Computed values

r2SCAN+rVV10 predicts that PrCl2F in P6_3/mmc, No. 194 has a nearest neighbours (Pr–F) of 2.37 Å and a nearest neighbours (Pr–Cl) of 2.96 Å.